TaIrAl(10-10) [P-62m], 12.8 Å film
functional: r²SCAN
density of states within about 0.2 eV of the Fermi level: 0.601 states/eV per atom